r2SCAN meta-GGA predicts that interstitial Si near the interface of SiO2 on Si3N4 (2.4 Å into the amorphous Si3N4 from interface 1, bonded to 2 N + 1 O + 1 Si at charge +2, bonded to 2 N + 1 Si at charge -2) (remark: one site in one model; the glass itself may hold the carrier; includes a wider rearrangement of the stack; the defect moves or rebonds away from this site; its depth differs with its charge; the same calculation in HSE06 missed its lab check) has a (0/-2) charge transition level above the VBM of amorphous Si3N4 of 2.61 eV.